First-principles data

BN (space group F-43m), interstitial Ni, neutral | DFT-r2SCAN (remark: rough, as a distortion around the defect is nearly unstable) | spring constant for stretching between nickel and the closest nitrogen atom: 34.5 eV/Å² | Ni–N stretching force constant for the 2nd nearest N atom: 22.9 eV/Å² | spring constant along the Ni–B axis for each of the 2 nearest B atoms: 14.6 eV/Å² | Ni–N bond-stretching force constant k (3rd closest N atom): 19.2 eV/Å² | bond-stretching force constant k between Ni and its 4th closest N atom: 11.1 eV/Å² | Ni–B bond-stretching force constant k (3rd closest B atom): 6.6 eV/Å²